{"formula": "Pca2_1 HfO2:(Gd,Sc) with 6.25% Gd and 6.25% Sc on the cation sublattice and 3.12% charge-compensating V_O on the O sublattice", "case": "zero stress, one Hf28Gd2Sc2O62 SQS supercell, coherent switching path through the t-phase", "xc": "r2SCAN+rVV10", "mean displacement of the anion sublattice relative to the cation sublattice [Å]": 0.495, "path-averaged effective charge of an anion [e]": -1.96}
{"formula": "polar orthorhombic (Pca21) ZrO2 with Al on 12.5% of the cation sites, Ti on 6.25% of the cation sites and compensating vacancies on 3.12% of the O sites", "case": "stress-free, one quasi-random Zr26Al4Ti2O62 cell, uniform polarization reversal with the polar and spacer layers swapping roles", "xc": "r2SCAN+rVV10", "mean displacement of the anion sublattice relative to the cation sublattice [Å]": 0.432, "path-averaged effective charge of an anion [e]": -1.96}
{"formula": "anion-doped polar o-HfO2 with 3.12% of the anion sites occupied by N and 1.56% of the O sites vacant as charge compensation", "case": "polarization flipped uniformly in a stress-free Hf32O61N2 cell, polar layers and nonpolar spacers trading roles", "xc": "r2SCAN+rVV10", "mean displacement of the anion sublattice relative to the cation sublattice [Å]": 0.554, "path-averaged effective charge of an anion [e]": -1.97}
{"formula": "Gd- and F-doped o-ZrO2 (Pca2₁), Gd on 3.12% of cation sites and F on 1.56% of anion sites", "case": "stress-free, single Zr31GdO63F special quasirandom structure, collective polarization reversal through the Pbcm intermediate with oxygen crossing the cation planes", "xc": "r2SCAN+rVV10", "mean displacement of the anion sublattice relative to the cation sublattice [Å]": 0.702, "path-averaged effective charge of an anion [e]": -1.99}
{"formula": "wurtzite Al0.75Sc0.25N with La on 16.7% of the cation sites", "case": "stress-free, one quasi-random Al28Sc12La8N48 cell, uniform polarization reversal through the layered hexagonal structure", "xc": "r2SCAN+rVV10", "mean displacement of the anion sublattice relative to the cation sublattice [Å]": 1.117, "path-averaged effective charge of an anion [e]": -2.97}
{"formula": "polar orthorhombic (Pca21) ZrO2 with Sc on 6.25% of the cation sites and compensating vacancies on 1.56% of the O sites", "case": "(111) film with ε_xx = ε_yy = +1% in the film plane, one Zr30Sc2O63 SQS supercell, homogeneous reversal, former spacer layers carrying the polarization afterwards and former polar layers acting as spacers", "xc": "r2SCAN+rVV10", "mean displacement of the anion sublattice relative to the cation sublattice [Å]": 0.515, "path-averaged effective charge of an anion [e]": -1.96}
{"formula": "orthorhombic Pca2₁ HfO2", "case": "(111)-oriented film under -2% epitaxial (biaxial) strain, coherent polarization switching through the tetragonal phase", "xc": "r2SCAN+rVV10", "mean displacement of the anion sublattice relative to the cation sublattice [Å]": 0.597, "path-averaged effective charge of an anion [e]": -1.96}
{"formula": "polar orthorhombic (Pca21) ZrO2 with Fe on 12.5% of the cation sites and compensating vacancies on 3.12% of the O sites", "case": "stress-free, single Zr28Fe4O62 special quasirandom structure, collective polarization reversal through the Pbcm intermediate with oxygen crossing the cation planes", "xc": "r2SCAN+rVV10", "remark": "includes an atom's hop to another site; an electronic state is unsure", "mean displacement of the anion sublattice relative to the cation sublattice [Å]": 0.789, "path-averaged effective charge of an anion [e]": -2.01}
{"formula": "polar orthorhombic (Pca21) ZrO2 with Ca on 3.12% of the cation sites and compensating vacancies on 1.56% of the O sites", "case": "film orientation (001), biaxial strain +1%, one Zr31CaO63 SQS, switching path: uniform, via tetragonal", "xc": "r2SCAN+rVV10", "mean displacement of the anion sublattice relative to the cation sublattice [Å]": 0.513, "path-averaged effective charge of an anion [e]": -1.93}
{"formula": "polar orthorhombic (Pca21) HfO2 with Te on 6.25% of the cation sites", "case": "stress-free, one quasi-random Hf30Te2O64 cell, uniform polarization reversal through the tetragonal structure", "xc": "r2SCAN+rVV10", "remark": "the tetragonal structure is distorted", "mean displacement of the anion sublattice relative to the cation sublattice [Å]": 0.555, "path-averaged effective charge of an anion [e]": -1.87}
{"formula": "polar orthorhombic (Pca21) HfO2 with Ca on 6.25% of the cation sites and Mo on 6.25% of the cation sites", "case": "stress-free, single Hf28Ca2Mo2O64 special quasirandom structure, collective polarization reversal through the Pbcm intermediate with oxygen crossing the cation planes", "xc": "r2SCAN+rVV10", "mean displacement of the anion sublattice relative to the cation sublattice [Å]": 0.699, "path-averaged effective charge of an anion [e]": -2.02}
{"formula": "polar orthorhombic ZrO2 containing Ge on 3.12% of cation sites and uncompensated V_O on 3.12% of O sites", "case": "all stresses relaxed to zero, one SQS model Zr31GeO62, homogeneous (not domain-wall) switching with polar and spacer layers swapped", "xc": "r2SCAN+rVV10", "mean displacement of the anion sublattice relative to the cation sublattice [Å]": 0.550, "path-averaged effective charge of an anion [e]": -2.06}
{"formula": "non-centrosymmetric orthorhombic HfO2 (Pca2_1) with a cation-site Al fraction of 12.5%, a compensating O-site vacancy fraction of 3.12% and dopant clustering on adjacent sites", "case": "free of stress, Hf28Al4O62 per cell, coherent 180° polarization switching through the tetragonal (t) phase", "xc": "r2SCAN+rVV10", "remark": "the tetragonal structure is distorted", "mean displacement of the anion sublattice relative to the cation sublattice [Å]": 0.444, "path-averaged effective charge of an anion [e]": -1.92}
{"formula": "Ge-doped wurtzite Zn0.67Mg0.33O with Ge on 2.08% of cation sites and charge-compensating vacancies on 2.08% of cation sites", "case": "σ = 0, Zn30Mg16GeO48 SQS (one configuration), homogeneous P reversal, wurtzite → h-BN-like → inverted wurtzite", "xc": "r2SCAN+rVV10", "mean displacement of the anion sublattice relative to the cation sublattice [Å]": 1.173, "path-averaged effective charge of an anion [e]": -2.01}
{"formula": "polar orthorhombic (Pca21) HfO2 with Cd on 9.38% of the cation sites and compensating vacancies on 4.69% of the O sites", "case": "stress-free, single Hf29Cd3O61 special quasirandom structure, collective polarization reversal through the Pbcm intermediate with oxygen crossing the cation planes", "xc": "r2SCAN+rVV10", "remark": "includes an atom's hop to another site", "mean displacement of the anion sublattice relative to the cation sublattice [Å]": 0.748, "path-averaged effective charge of an anion [e]": -2.01}
{"formula": "wurtzite Al0.67Sc0.33N with 16.7% La on the cation sublattice", "case": "0% biaxially strained (0001) film, disorder represented by a single Al24Sc16La8N48 SQS, concerted polarization flip through the flat-layered hexagonal structure", "xc": "r2SCAN+rVV10", "mean displacement of the anion sublattice relative to the cation sublattice [Å]": 1.035, "path-averaged effective charge of an anion [e]": -3.00}
{"formula": "polar orthorhombic (Pca21) HfO2 with In on 6.25% of the cation sites and Nb on 6.25% of the cation sites", "case": "all stresses relaxed to zero, one SQS model Hf28In2Nb2O64, homogeneous (not domain-wall) switching with polar and spacer layers swapped", "xc": "r2SCAN+rVV10", "mean displacement of the anion sublattice relative to the cation sublattice [Å]": 0.573, "path-averaged effective charge of an anion [e]": -1.96}
{"formula": "wurtzite GaN with Ge on 12.5% of the cation sites and compensating vacancies on 4.17% of the cation sites", "case": "stress-free, one quasi-random Ga40Ge6N48 cell, uniform polarization reversal through the layered hexagonal structure", "xc": "r2SCAN+rVV10", "mean displacement of the anion sublattice relative to the cation sublattice [Å]": 1.270, "path-averaged effective charge of an anion [e]": -2.98}
{"formula": "wurtzite AlN with 33.3% In on the cation sublattice", "case": "+1% biaxially strained (0001) film, disorder represented by a single Al32In16N48 SQS, concerted polarization flip through the flat-layered hexagonal structure", "xc": "r2SCAN+rVV10", "mean displacement of the anion sublattice relative to the cation sublattice [Å]": 1.217, "path-averaged effective charge of an anion [e]": -3.00}
{"formula": "polar orthorhombic (Pca21) Hf0.5Zr0.5O2 with Ta on 6.25% of the cation sites and N on 3.12% of the anion sites", "case": "stress-free, one quasi-random Hf15Zr15Ta2O62N2 cell, uniform polarization reversal with the polar and spacer layers swapping roles", "xc": "r2SCAN+rVV10", "mean displacement of the anion sublattice relative to the cation sublattice [Å]": 0.566, "path-averaged effective charge of an anion [e]": -1.98}
{"formula": "Ge-doped polar orthorhombic ZrO2 (Pca2₁) with Ge on 6.25% of cation sites", "case": "(001) film with ε_xx = ε_yy = 0% in the film plane, one Zr30Ge2O64 SQS supercell, homogeneous reversal, former spacer layers carrying the polarization afterwards and former polar layers acting as spacers", "xc": "r2SCAN+rVV10", "mean displacement of the anion sublattice relative to the cation sublattice [Å]": 0.466, "path-averaged effective charge of an anion [e]": -1.94}
{"formula": "polar orthorhombic (Pca21) Hf0.5Zr0.5O2 with Ga on 6.25% of the cation sites and compensating vacancies on 1.56% of the O sites", "case": "(111) film, 0% biaxial strain, Hf15Zr15Ga2O63 SQS cell, homogeneous polarization switching via Pbcm with O crossing the cation planes", "xc": "r2SCAN+rVV10", "mean displacement of the anion sublattice relative to the cation sublattice [Å]": 0.745, "path-averaged effective charge of an anion [e]": -2.02}
{"formula": "wurtzite AlN in which Hf replaces 8.33% of the cations and C replaces 8.33% of the anions", "case": "σ = 0, Al44Hf4C4N44 SQS (one configuration), homogeneous P reversal, wurtzite → h-BN-like → inverted wurtzite", "xc": "r2SCAN+rVV10", "mean displacement of the anion sublattice relative to the cation sublattice [Å]": 1.096, "path-averaged effective charge of an anion [e]": -3.04}
{"formula": "polar orthorhombic (Pca21) ZrO2 with Mg on 3.12% of the cation sites and compensating vacancies on 1.56% of the O sites", "case": "(001) film at -3% biaxial strain, one quasi-random Zr31MgO63 cell, uniform polarization reversal with oxygen crossing the cation planes, through Pbcm", "xc": "r2SCAN+rVV10", "mean displacement of the anion sublattice relative to the cation sublattice [Å]": 0.682, "path-averaged effective charge of an anion [e]": -1.91}
{"formula": "polar orthorhombic (Pca21) Hf0.5Zr0.5O2 with Ca on 3.12% of the cation sites and compensating vacancies on 1.56% of the O sites", "case": "(111) film at +3% biaxial strain, one quasi-random Zr16Hf15CaO63 cell, uniform polarization reversal with the polar and spacer layers swapping roles", "xc": "r2SCAN+rVV10", "mean displacement of the anion sublattice relative to the cation sublattice [Å]": 0.459, "path-averaged effective charge of an anion [e]": -1.95}
{"formula": "wurtzite AlN alloyed with La at 25% of cation sites, with La filling contiguous (0001) planes in turn", "case": "homogeneous ferroelectric switching via the layered hexagonal (h-BN-like) state, Al36La12N48 supercell, zero external stress", "xc": "r2SCAN+rVV10", "mean displacement of the anion sublattice relative to the cation sublattice [Å]": 1.357, "path-averaged effective charge of an anion [e]": -2.63}
{"formula": "wurtzite GaN with 16.7% Nd on the cation sublattice", "case": "σ = 0, Ga40Nd8N48 SQS (one configuration), homogeneous P reversal, wurtzite → h-BN-like → inverted wurtzite", "xc": "r2SCAN+rVV10", "mean displacement of the anion sublattice relative to the cation sublattice [Å]": 1.263, "path-averaged effective charge of an anion [e]": -2.98}
{"formula": "polar orthorhombic (Pca21) Hf0.5Zr0.5O2 with Gd on 12.5% of the cation sites and Nb on 12.5% of the cation sites", "case": "stress-free, single Hf12Zr12Gd4Nb4O64 special quasirandom structure, collective polarization reversal through the Pbcm intermediate with oxygen crossing the cation planes", "xc": "r2SCAN+rVV10", "mean displacement of the anion sublattice relative to the cation sublattice [Å]": 0.703, "path-averaged effective charge of an anion [e]": -2.02}
{"formula": "polar orthorhombic (Pca21) HfO2 with Ca on 3.12% of the cation sites and compensating vacancies on 1.56% of the O sites", "case": "(111) film with ε_xx = ε_yy = 0% in the film plane, one Hf31CaO63 SQS supercell, homogeneous reversal, former spacer layers carrying the polarization afterwards and former polar layers acting as spacers", "xc": "r2SCAN+rVV10", "mean displacement of the anion sublattice relative to the cation sublattice [Å]": 0.545, "path-averaged effective charge of an anion [e]": -1.95}
{"formula": "polar orthorhombic (Pca21) HfO2 with Sc on 12.5% of the cation sites and Ta on 12.5% of the cation sites", "case": "stress-free, single Hf24Sc4Ta4O64 special quasirandom structure, collective polarization reversal through the Pbcm intermediate with oxygen crossing the cation planes", "xc": "r2SCAN+rVV10", "mean displacement of the anion sublattice relative to the cation sublattice [Å]": 0.686, "path-averaged effective charge of an anion [e]": -2.03}
{"formula": "polar orthorhombic (Pca21) HfO2 with Fe on 18.8% of the cation sites and compensating vacancies on 4.69% of the O sites", "case": "stress-free, single Hf26Fe6O61 special quasirandom structure, collective polarization reversal through the Pbcm intermediate with oxygen crossing the cation planes", "xc": "r2SCAN+rVV10", "remark": "an electronic state is unsure", "mean displacement of the anion sublattice relative to the cation sublattice [Å]": 0.785, "path-averaged effective charge of an anion [e]": -2.03}
{"formula": "polar orthorhombic ZrO2 containing Ge on 6.25% of cation sites and uncompensated V_O on 1.56% of O sites", "case": "stress-free, single Zr30Ge2O63 special quasirandom structure, collective polarization reversal through the Pbcm intermediate with oxygen crossing the cation planes", "xc": "r2SCAN+rVV10", "mean displacement of the anion sublattice relative to the cation sublattice [Å]": 0.761, "path-averaged effective charge of an anion [e]": -2.05}